Task: estimate the r2SCAN+U result for Ca2V(PO4)(P2O7) [P21/c].
Answer: effective DOS Nv (T = 300 K) 1.1e+21 cm⁻³, spacing between the uppermost valence band and the next one of like spin 0.00 eV and splitting between the highest spin-up and highest spin-down valence states 1.27 eV

Q: What does r2SCAN+U give for Cr2GaInO6 [No. 146]?
A: The effective DOS Nv (T = 300 K) is 4.1e+20 cm⁻³, the spacing between the uppermost valence band and the next one of like spin is 0.04 eV and the splitting between the highest spin-up and highest spin-down valence states is 1.26 eV.

Task: estimate the DFT-r2SCAN result for MgO6Rh2Ru [No. 146].
Answer: effective DOS Nv (T = 300 K) 3.2e+20 cm⁻³, spacing between the uppermost valence band and the next one of like spin 0.51 eV and splitting between the highest spin-up and highest spin-down valence states 0.28 eV

Task: estimate the r2SCAN+rVV10 result for C8H20Cl4O6Tc [No. 43].
Answer: effective DOS Nv (T = 300 K) 4.7e+20 cm⁻³, spacing between the uppermost valence band and the next one of like spin 0.00 eV and splitting between the highest spin-up and highest spin-down valence states 0.41 eV

Task: estimate the r2SCAN+rVV10 result for BaF12Ir2 [No. 2].
Answer: effective DOS Nv (T = 300 K) 2.2e+21 cm⁻³ and spacing between the uppermost valence band and the next one of like spin 0.45 eV

Task: estimate the r2SCAN+U+rVV10 result for Na2MnNpCl8 [P2/m].
Answer: effective DOS Nv (T = 300 K) 1.1e+20 cm⁻³, spacing between the uppermost valence band and the next one of like spin 0.32 eV and splitting between the highest spin-up and highest spin-down valence states 0.87 eV

Q: What does DFT-r2SCAN give for Cs3Tl2PuO6 [C2/m]?
A: The effective DOS Nv (T = 300 K) is 2.2e+20 cm⁻³, the spacing between the uppermost valence band and the next one of like spin is 0.03 eV and the splitting between the highest spin-up and highest spin-down valence states is 0.02 eV.

Task: estimate the r2SCAN+rVV10 result for C13H11Cl2CuN3OS [No. 2].
Answer: effective DOS Nv (T = 300 K) 2.3e+20 cm⁻³, spacing between the uppermost valence band and the next one of like spin 0.10 eV and splitting between the highest spin-up and highest spin-down valence states 0.13 eV